Simulation summary

a mean-field microkinetic model on rev-vdW-DF2 (worse than guessing on published processes) gives thermal ALD of Mo on Mo(110) from MoF5, then (CH3)3CNH2 (doses: 10 Pa for 2 s then 100 Pa for 10 s, with 5 s purges) (remark: this model missed its lab check; no growth of Mo; that may be false, as this functional puts deposition too far uphill; the outcome rests on a by-product's vapour pressure, which is very unsure) a net Mo growth per cycle (100 °C) of 0.00 atoms/nm².